{"compound": "baddeleyite-type hafnia", "system": "hydrogen interstitial defect adjacent to carbon incorporated on the oxygen sublattice (Hᵢ–C_O), O site with 4 Hf ligands, mean bond length 2.20 Å, net spin moment 1 μB when the charge is -2 and 0 μB when it is -3", "method": "DD-r²SCAN", "remark": "one charge is never the lowest (negative U); the pair isn't bound at some charges; the host also self-traps holes; from an extrapolated curve; such barriers missed their lab check, and real ones can be far lower", "height of the crossing point above the initial-state minimum in the configuration coordinate diagram, hole capture at q = -3 [eV]": 2.06}
{"compound": "bare Mo(110)", "system": "MoCl5 adsorbed on a full inhibitor layer of ethanethiol (bound by EtSH → C2H5S* + ½ H2; 5.9 per nm²), less one molecule per cell,, 1.54 nm² cell", "method": "transition-state theory on r²SCAN+rVV10", "remark": "not checked against measurements; the inhibitors move aside, over an unknown barrier; with estimated vibrations", "Arrhenius activation energy for molecular desorption (400 °C) [eV]": 3.81, "log10 of the attempt frequency for molecular desorption in s⁻¹ at 400 °C": 18.1, "log10 k_des (k_des in s⁻¹) for desorption of the intact molecule at 250 °C": -18.7, "log10 k_des (k_des in s⁻¹) for desorption of the intact molecule at 400 °C": -10.5, "log10 k_des (k_des in s⁻¹) for desorption of the intact molecule at 550 °C": -5.3}
{"compound": "the reactant complex of the gas-phase reaction Si(CH3)3(N(CH3)2) + SiH3OH → Si(CH3)3(OSiH3) + HN(CH3)2", "system": "singlet; second reactant: a molecular model of a lone silanol, in its smallest model; surface modeled: silica", "method": "ωB97X-D3(BJ)", "S_rel (298 K, 1 bar, separated reactants as zero) [J/(mol K)]": -156.0, "total Hirshfeld charge of the reactant 1 fragment [e]": 0.14}
{"compound": "S substituting for Sc at the coincidence interface of Al3Sc(111) with Si-terminated 3C-SiC(111)", "system": "one solute atom per 1.16 nm², matched at 4:13 surface cells, rotated by 13.9°, SiC strained by 4.1% and 4.1%", "method": "r2SCAN", "remark": "not checked against measurements; an idealized interface, with no sites tried inside the SiC; the conductor would break within itself first", "free-surface segregation energy from a substitutional site in bulk Al₃Sc (negative if bound), solute on the Al₃Sc fracture surface [eV]": -2.10}
{"compound": "SiH3(NMe2) adsorbed on bare β-Si3N4(0001)", "system": "coverage 0.67 per nm², intact", "method": "HSE06-D3//r²SCAN+rVV10", "remark": "not checked against measurements; the surface is metastable, as it has a lower form; at best metastable, as a reacted form is lower in r2SCAN+rVV10", "adsorption energy, defined as E(adsorbate/surface) − E(surface) − E(free adsorbate) [eV]": -2.40}
{"compound": "gas-phase ligand exchange Ir(acac)(CO)2 + AlCl3 → IrCl(CO)2 + Al(acac)Cl2", "system": "acac: acetylacetonate", "method": "ωB97X-D3(BJ)", "entropy of the singlet transition state for step 1 of 2 relative to the separated reactants at 298 K and 1 bar [J/(mol K)]": -180.3, "vibrational zero-point term in H(TS) − H(separated reactants) for elementary step 1 of 2 along the singlet route [kJ/mol]": 2.0}
{"compound": "dissociative attachment of a free electron to CCl₃I (gas phase, products CCl₂I⁻ and Cl)", "method": "ωB97M-V//ωB97X-D3(BJ)", "remark": "not checked against measurements", "minimum energy thermochemically required for the reaction at 0 K [eV]": 0.75}
{"compound": "w-AlN with a 180° domain wall on (314̄0)", "system": "IDB* model, kink interval 3½ cells, step mechanism: kink motion, biaxial strain (in the plane perpendicular to the polarization axis): -1%", "method": "r²SCAN+rVV10", "remark": "not checked against measurements", "wall energy [mJ/m²]": 300, "Peierls barrier of the domain wall per unit area [mJ/m²]": 163.7, "electric field that suppresses the barrier to collective motion of the entire domain wall at 0 K [MV/cm]": 30, "difference in polarization between the domains on either side of the wall [μC cm⁻²]": 279.4}
{"compound": "sublimation Y2(C4H14NSi2)6(s) → Y2(C4H14NSi2)6(g) (C4H14NSi2 has SMILES C[SiH](C)[N-][SiH](C)C)", "system": "molecular solid, space group: P1̄, formula units per primitive cell: 2", "method": "rev-vdW-DF2", "remark": "this method missed its lab check on differences between like compounds; probably too high, as the crystal has no thermal expansion or disorder", "ΔS_subl (T = 298 K, P = 1 bar) [J/(mol K)]": 289}
{"compound": "H-passivated Si₀.₅Ge₀.₅(100)-2×1 surface with one H atom per dimer atom", "system": "band of the bend of GeH bonded to two Ge and Si (mixed with the bend of GeH bonded to Ge and two Si; 2 modes per cell), A_cell = 1.2 nm²", "method": "r²SCAN+rVV10", "remark": "one random arrangement of the alloy", "lowest harmonic normal-mode frequency within the band [1/cm]": 553, "ω_harm (highest mode of the band) [1/cm]": 565}
{"compound": "the gas-phase silylation SnCl2 + SiH4 → Sn(SiH3)Cl + HCl", "method": "ωB97X-D3(BJ)", "first reactant's reacting Sn–Cl bond length [Å]": 2.35, "BO_Mayer(Sn–Cl) of the reacting bond in reactant 1": 1.01, "Hirshfeld partial charge on the Sn atom of the first reactant [e]": 0.49, "H–Si interatomic distance for the bond undergoing reaction in the second reactant [Å]": 1.48, "MBO of the reacting H–Si bond in reactant 2": 0.96}
{"compound": "substitutional Mo at the Ni site 0.5 Å below the Ni/Si-terminated NiSi(111) surface", "system": "b < a < c setting", "method": "rev-vdW-DF2", "Mo height above the topmost atoms of the clean surface [Å]": -0.38, "off-center displacement of Mo [Å]": 0.24, "distance between Mo and the closest Si atom [Å]": 2.41, "distance between Mo and the closest Ni atom [Å]": 2.74, "Mo Bader charge [e]": 0.20, "maximum atomic displacement d_max in the host [Å]": 0.60}
{"compound": "pair of neutral Ne and In atoms in vacuum", "system": "lowest state found, positive when the dipole vector (− to +) points toward In", "method": "scalar-relativistic r²SCAN", "net electric dipole at a pair distance of 3 Å [D]": -0.28}
{"compound": "gas-phase reaction CH3CH2SH + Si(O)(OSiH3)3 → CH2CH2SH + Si(OH)(OSiH3)3", "system": "second reactant: a molecular model of a non-bridging oxygen, which is an Si-O radical; surface modeled: silica", "method": "ωB97X-D3(BJ)", "first reactant's reacting C–H bond length [Å]": 1.10, "BO_Mayer(C–H) of the reacting bond in reactant 1": 0.97, "reaction-centre C charge in the first reactant by Hirshfeld partitioning [e]": -0.12}
{"compound": "gaseous Ru(OH)", "system": "name: hydroxoruthenium", "method": "ωB97M-V//ωB97X-D3(BJ)", "remark": "a ground state's spin is unsure", "Ru 5s component of the MO hosting the attached electron after geometry relaxation of the anion [%]": 62, "Ru 4d component of the MO hosting the attached electron after geometry relaxation of the anion [%]": 12, "O 2p component of the MO hosting the attached electron after geometry relaxation of the anion [%]": 8, "weight of the relaxed anion's excess-electron orbital outside the span of the occupied free-atom shells [%]": 16, "root-mean-square radius of the excess electron's orbital at the optimized anion geometry [Å]": 2.2}
{"compound": "pair of neutral He and B atoms in vacuum", "system": "energies in the center-of-mass system, collision at zero impact parameter, lowest state found", "method": "scalar-relativistic Hartree-Fock", "remark": "not checked against measurements", "distance of closest approach at 1000 eV [Å]": 0.0921}